Formula  System  Theory  Remark  Isotropic ²⁷Al HFCC [MHz]  ²⁷Al dipolar hyperfine coupling b (A∥ = a_iso + 2b) [MHz]
AlN  Zr–Sc defect pair (Zr(Al)–Sc(Al)), charge 0, spin 1/2, about C1 symmetry, nucleus: Al with 4 N at 1.88 to 1.89 Å, 5.31 Å from the atom with the most spin  DD-PBE0 on HSE06 geometries  the isotropic part lacks core polarization  15.0  0.73